First-principles data

When Li8IrO6 [R-3] is calculated with r2SCAN, the maximum spin moment within an atomic sphere is 0.50 μB.
When Ba2Fe5Ge4 [P-1] is calculated with r2SCAN, the total magnetic moment per atom is 0.00 μB per atom.
When Ca3AgIn [Cmcm] is calculated with r2SCAN, the plasma energy ħω_p is 3.98 eV, the root-mean-square Fermi velocity is 5.22 ×10⁵ m/s, the product of electrical resistivity ρ and carrier mean free path λ is 17.4 ×10⁻¹⁶ Ω m², the smallest principal plasma frequency is 3.32 eV, the largest principal value of ω_p is 4.43 eV and the ρ_0λ along the best axis is 14.6 ×10⁻¹⁶ Ω m².
We ran r2SCAN on TiCrMn2 [P4/mmm] and found that its volume scaling exponent of the magnetic moment is 1.12 and its bulk modulus B is 79.0 GPa.
We ran r2SCAN on SrPd2Zn4 [P4_2/mnm] and found that its first-neighbor distance r(Pd–Zn) is 2.59 Å and its first-neighbor distance r(Sr–Pd) is 3.00 Å.
We ran r2SCAN on LaZnIn4 [P2_1/m] and found that its plasma energy ħω_p is 4.79 eV, its root-mean-square Fermi velocity is 7.19 ×10⁵ m/s, its product of electrical resistivity ρ and carrier mean free path λ is 16.5 ×10⁻¹⁶ Ω m², its smallest principal plasma frequency is 4.64 eV, its largest principal value of ω_p is 5.00 eV and its ρ_0λ along the best axis is 15.0 ×10⁻¹⁶ Ω m².
We ran HSE06 on Tl2HgNp3O12 [C2/m] and found that its computed smallest direct gap is 2.73 eV.
We ran r2SCAN on Li3ZrV2S6 [C2/m] and found that its valence-band hole effective mass at an angle of 18° to a is 1.8 m0, its b-axis hole mass m_h,b is 3.1 m0 and its m_h at 18° to the (001) plane normal is 3.9 m0.